Computed values

LiLa2FeO6 (R-3), Hf substituting for La, 1 in 8 by DFT (r2SCAN) (remark: not the ground state; doubtful) → energy of substitution 0.62 eV
rhombohedral antimony (R-3m, no. 166), substitutional Co atom, 1 in 32 by hybrid DFT (HSE06) (remark: doubtful) → energy of substitution 1.86 eV